Calculated properties

When I4/mmm Sr2ZnN2(001) on R-3m YOF(01-12), fit 2 is calculated with r²SCAN+rVV10 with HSE06 band edges, the valence offset (film less substrate) is 4.05 eV and the conduction offset (film less substrate) is -0.986 eV.

We ran r²SCAN+rVV10 with HSE06 band edges on the CsPbCl<sub>3</sub>(100)/ZnGa<sub>2</sub>Se<sub>4</sub>(001) heterointerface, fit 2 and found that its valence offset (film less substrate) is 0.155 eV and its conduction offset (film less substrate) is -0.721 eV.

We ran r²SCAN+rVV10 with HSE06 band edges on Fm-3m NaCl(100) on F-43m AlP(110), fit 2 and found that its valence offset (film less substrate) is -2.73 eV and its conduction offset (film less substrate) is 1.69 eV.

When I-4 ZnIn2Se4(100) on Fm-3m MgO(100) is calculated with r²SCAN+rVV10 with HSE06 band edges, the valence offset (film less substrate) is -0.519 eV and the conduction offset (film less substrate) is -5.40 eV.

When the cubic CdS(110)/TeO<sub>3</sub>(11-20) heterointerface is calculated with r²SCAN+rVV10 with HSE06 band edges, the valence offset (film less substrate) is 2.43 eV and the conduction offset (film less substrate) is 1.40 eV.

We ran r²SCAN+rVV10 with HSE06 band edges on Fm-3m Ar(100) on Fd-3m Si(100), fit 2 and found that its valence offset (film less substrate) is -5.77 eV and its conduction offset (film less substrate) is 3.53 eV.

We ran r²SCAN+rVV10 with HSE06 band edges on the Ca<sub>4</sub>Bi<sub>2</sub>O(001)/trigonal SiO<sub>2</sub>(10-11) heterointerface, fit 2 and found that its valence offset (film less substrate) is 5.29 eV and its conduction offset (film less substrate) is -1.65 eV.

We ran r²SCAN+rVV10 with HSE06 band edges on the K<sub>2</sub>O(111)/tetragonal BaTiO<sub>3</sub>(110) heterointerface, fit 2 and found that its valence offset (film less substrate) is 2.53 eV and its conduction offset (film less substrate) is 2.46 eV.